First-principles data

According to r2SCAN+rVV10, Ibam V6Si5(010) on P63mc AlN(10-10) has a shortest nearest-neighbor distance across the interface of 1.83 Å and an interfacial dipole energy of 1.01 eV.
At the r2SCAN with HSE06's opening level, amorphous SiO2/largely crystalline HfO2 with an oxide layer of 75% Ti and 25% Ce (remark: a learned potential made the glass) shows a calculated slab energy gap (E_c − E_v) of 2.849 eV.
According to r2SCAN+rVV10, Sr (001) in contact with SnO₂ (100) (remark: this method failed its lab check) has a work of separation (WoS) of 2.62 J m-2, a work of adhesion (limited to the metal's work of cohesion) of 0.84 J m-2 and a Young's contact angle of 0 °.
At the r2SCAN+rVV10 level, In (101) in contact with baddeleyite-structured ZrO₂ (−111) (remark: this method failed a lab check: a work of adhesion's change between two substrates) shows a work of separation (WoS) of 0.57 J m-2, a work of adhesion (limited to the metal's work of cohesion) of 0.57 J m-2 and a Young's contact angle of 84 °.
According to r2SCAN+rVV10, TeO₂ (101) deposited on WSe₂ (0001) has a work of interfacial separation of 0.27 J m-2, a shortest nearest-neighbor distance across the interface of 3.32 Å and an interfacial dipole energy of 0.05 eV.
According to r2SCAN with hybrid band edges, an a-B₀.₉Nb₀.₁O₁.₆/4H-SiC gate stack (remark: a learned potential made the glass; this method failed a lab check: barrier for electrons) has an electron injection barrier of 1.331 eV.
At the r2SCAN+rVV10 with HSE06 band edges level, P63/mmc Ru(0001) on Fm-3m CaF2(111) (remark: this method failed a lab check: a barrier's change between two metals on one substrate) shows a barrier height Φ_Bn of 3.38 eV and a barrier height Φ_Bp of 6.12 eV.
At the r2SCAN+rVV10 level, MnS (100) deposited on GeSe (001) shows a work of interfacial separation of 0.45 J m-2, a shortest nearest-neighbor distance across the interface of 2.64 Å and an interfacial dipole energy of 0.25 eV.